Computed values

* NaB3Se5 (Pna21), gap: HSE06, wavelength: 589, thickness: 500: r2SCAN calculated Kane energy at the minimum direct band gap 0.15 eV
* TiTaCN (P4/mmm): r2SCAN V/N 10.4 Å³/atom
* Nb3Ti3Fe2Ba7NaO24 (R3m): PBEsol+U optical permittivity ε_opt 6.21, lowest zone-center optical phonon frequency 91 1/cm, highest zone-centre phonon wavenumber with the longitudinal-optical (LO) correction 799 1/cm, mean polar phonon frequency 124 1/cm
* TbPd2PtB (P4mm): phonons alone in r2SCAN, at 300 K mean free path of conduction electrons at 300 K with the r2SCAN meta-GGA 21.3 nm